Calculated properties

[r²SCAN] ordered PbTe0.5S0.5 [P4/mmm, tetragonal]: energy relative to the composition-weighted average of PbS and PbTe in their Fm-3m forms = 93.46 meV/atom
[r²SCAN] ordered PbTe0.75S0.25 [Pm-3m, cubic] (remark: doubtful: the cell and its end members may not have kept one structure): energy relative to the composition-weighted average of PbS and PbTe in their Fm-3m forms = 63.27 meV/atom
[GGA-PBEsol] ordered PbTe0.25S0.75 [Pm-3m, cubic] (remark: doubtful: the cell and its end members may not have kept one structure): energy relative to the composition-weighted average of PbS and PbTe in their Fm-3m forms = 76.00 meV/atom